Computed values

| Crystal | Symmetry | expt. | Method | Result |
|---|---|---|---|---|
| BiBr | C2/m | - | DFT (r2SCAN) | ion-clamped dielectric constant 8.47 |
| YPS | Pnma | - | DFT (r2SCAN) | ion-clamped dielectric constant 10.76; wavenumber of the lowest optical phonon at the Γ point 54 cm⁻¹; highest zone-centre vibrational frequency including the LO shift 420 cm⁻¹ |
| rhombohedral Pb$_3$TiO$_6$ | R3 | - | DFT (r2SCAN) | ion-clamped dielectric constant 5.39; wavenumber of the lowest optical phonon at the Γ point 76 cm⁻¹; highest zone-centre vibrational frequency including the LO shift 642 cm⁻¹; average frequency of the IR-active modes 181 cm⁻¹ |
| BaCaSn | Pnma | - | DFT (r2SCAN) | ion-clamped dielectric constant 14.14; wavenumber of the lowest optical phonon at the Γ point 53 cm⁻¹; highest zone-centre vibrational frequency including the LO shift 178 cm⁻¹ |
| rhombohedral sodium chlorate (NaClO$_3$) | R3m | NaClO3 (P213): electronic permittivity 2.26 (square of refractive index, labelled sodium D line) | DFT (r2SCAN) | ion-clamped dielectric constant 2.37; lowest optic-mode frequency ω$_{opt}$,min -78 cm⁻¹; highest zone-centre vibrational frequency including the LO shift 1036 cm⁻¹ |
| M'-type yttrium tantalate | - | - | hybrid DFT (HSE06) | ion-clamped dielectric constant 4.07; wavenumber of the lowest optical phonon at the Γ point 116 cm⁻¹; highest zone-centre vibrational frequency including the LO shift 843 cm⁻¹ |
| monoclinic Na$_4$Ti$_3$OsO$_{12}$ | Pc | - | DFT (PBEsol) | ion-clamped dielectric constant 10.38; wavenumber of the lowest optical phonon at the Γ point 74 cm⁻¹; highest zone-centre vibrational frequency including the LO shift 873 cm⁻¹; maximum principal value of the titanium Born effective charge tensor 8.44 e; largest principal refractive index 3.23 |
| Ba(N3)2 | R-3m | - | hybrid DFT (HSE06) | ion-clamped dielectric constant 2.68; wavenumber of the lowest optical phonon at the Γ point 75 cm⁻¹; highest zone-centre vibrational frequency including the LO shift 2316 cm⁻¹ |
| monoclinic TlInSn$_2$S$_4$ | C2/m | - | DFT (r2SCAN) | ion-clamped dielectric constant 10.21 |
| trigonal LiCd$_2$Br$_2$Cl$_3$ | P3m1 | - | DFT (r2SCAN) | ion-clamped dielectric constant 3.26 |
| neighborite (sodium magnesium fluoride) | - | - | DFT (r2SCAN) | ion-clamped dielectric constant 1.90; lowest optic-mode frequency ω$_{opt}$,min 100 cm⁻¹; highest zone-centre vibrational frequency including the LO shift 595 cm⁻¹; Na vibrational wavenumber (in phase with its own images) 197 cm⁻¹ |
| monoclinic zirconium titanate (ZrTiO$_4$) | Pc | - | DFT (r2SCAN) | ion-clamped dielectric constant 5.65; wavenumber of the lowest optical phonon at the Γ point 39 cm⁻¹; highest zone-centre vibrational frequency including the LO shift 875 cm⁻¹; average frequency of the IR-active modes 70 cm⁻¹ |